Simulation summary

Ge3Ga3Sb3SeS2 in P31m, +2% uniaxial strain along [11-20]
functional: HSE06+D3(BJ)
lowest optical-branch frequency at the BZ center (negative for an imaginary mode): 55.53 cm⁻¹

CaNiPd in Imma
functional: DFT (PBEsol)
lowest optical-branch frequency at the BZ center (negative for an imaginary mode): 96.14 cm⁻¹
λep: 0.209
300 K electron mean free path: 6.850 nm

NbVAu2 in P4/mmm, no. 123, +1.5% equibiaxial strain in (110)
functional: HSE03
lowest optical-branch frequency at the BZ center (negative for an imaginary mode): 66.92 cm⁻¹

Sn6SiO8 in F-43m
functional: DFT (PBEsol)
lowest optical-branch frequency at the BZ center (negative for an imaginary mode): -55.17 cm⁻¹
average ε∞: 5.716
polarization-averaged long-wavelength refractive index: 2.391
ne − no: 0.000

wurtzite InP in P63mc, +4.5% shear strain between [11-20] and [0001]
functional: HSE06 hybrid DFT
lowest optical-branch frequency at the BZ center (negative for an imaginary mode): 55.78 cm⁻¹

VSi in Pnma, no. 62, at the lattice parameters of TiSi
functional: PET-OMAD-S (machine-learned potential)
lowest optical-branch frequency at the BZ center (negative for an imaginary mode): 164.5 cm⁻¹

HfSSe in P3m1, no. 156
functional: rVV10
lowest optical-branch frequency at the BZ center (negative for an imaginary mode): 10.19 cm⁻¹

Ti3ZnAl2 in Cmmm, no. 65
functional: PET-OMAD-S (machine-learned potential)
lowest optical-branch frequency at the BZ center (negative for an imaginary mode): 152.6 cm⁻¹